DFT results

Crystal  Symmetry  Theory  Remark  Result  experimental value
CuV(PO4)2  P2_1/m  HSE06 hybrid DFT  -  theoretical minimum direct energy gap 2.74 eV  -
CrMoO3  R-3  r²SCAN+U  -  theoretical minimum direct energy gap 3.00 eV  -
La2MgGeO6  R-3  HSE06 hybrid DFT  -  theoretical minimum direct energy gap 6.11 eV; theoretical band gap including spin-orbit coupling 5.98 eV  -
PtGe2Te2I2Cl2  P-3m1  HSE06 hybrid DFT  -  theoretical minimum direct energy gap 1.19 eV; theoretical band gap including spin-orbit coupling 0.72 eV  -
NiAs2O6  P4_2/mnm  HSE06 hybrid DFT  -  theoretical minimum direct energy gap 2.40 eV; crystallographic density Dx 6.05 g cm⁻³  -
Ac2ZnO4  P4_2/ncm  HSE06 hybrid DFT  -  theoretical minimum direct energy gap 3.10 eV; theoretical band gap including spin-orbit coupling 3.12 eV; crystallographic density Dx 9.24 g cm⁻³; signed distance to the hull of all other phases (positive above) 48 meV per atom  -
SnWO4  Pnna  HSE06 hybrid DFT  -  theoretical minimum direct energy gap 2.41 eV; crystallographic density Dx 7.31 g cm⁻³; signed distance to the hull of all other phases (positive above) 11 meV per atom  SnWO4 (β, cubic, P213): band gap = 2.6 eV
Ga2GeO5  Pnma  HSE06 hybrid DFT  -  theoretical minimum direct energy gap 4.43 eV  -
MgTaNbO6  Cm  r²SCAN0  -  theoretical minimum direct energy gap 5.32 eV; crystallographic density Dx 6.48 g cm⁻³; signed distance to the hull of all other phases (positive above) 19 meV per atom  -
Bi2ZnTiMoO9  Cm  HSE06 hybrid DFT  -  theoretical minimum direct energy gap 3.08 eV; theoretical band gap including spin-orbit coupling 2.65 eV  -
oxammite ((NH4)2C2O4·H2O)  -  HSE06 hybrid DFT  -  theoretical minimum direct energy gap 5.08 eV  -
Sc2Te2Se  Fddd  HSE06 hybrid DFT  -  theoretical minimum direct energy gap 0.93 eV; theoretical band gap including spin-orbit coupling 0.55 eV  -
Lu3Cu3Sb4  I-43d  HSE06 hybrid DFT  -  theoretical minimum direct energy gap 0.80 eV; theoretical band gap including spin-orbit coupling 0.59 eV  -
Sc2Mo3O12  R-3c  HSE06 hybrid DFT  -  theoretical minimum direct energy gap 5.18 eV; theoretical band gap including spin-orbit coupling 5.10 eV  -
PrBr2Cl  P2_1/m  HSE06 hybrid DFT  4f levels left out  theoretical minimum direct energy gap 4.67 eV; theoretical band gap including spin-orbit coupling 4.54 eV  -
sainfeldite (Ca5(HAsO4)2(AsO4)2·4H2O)  -  HSE06 hybrid DFT  -  theoretical minimum direct energy gap 6.05 eV  -